Calculated properties

| formula | symmetry | theory | result | measured |
|---|---|---|---|---|
| La2C2I | C2/c, no. 15 | DFT-r2SCAN | bulk resistivity at room temperature 80.5 μΩ-cm | - |
| La3Sn | P6_3/mmc, no. 194 | r²SCAN+rVV10 | density 7.04 g/cm^3; signed distance to the hull of all other phases (positive above) 19 meV atom⁻¹; cohesive energy per atom 4.60 eV per atom; N(EF) 1.16 per eV per atom | - |
| Zn2TeSe | I-42d | r²SCAN+rVV10 | calculated E_gap 1.77 eV | ZnSe0.5Te0.5 (alloy, F-43m): band gap 2.12 eV |
| lutetium borate | P6_322, no. 182 | DFT-r2SCAN | ε_inf 3.25; lowest zone-centre optical mode frequency 122 cm^-1; highest Γ-point phonon frequency including LO–TO splitting 1396 cm^-1 | - |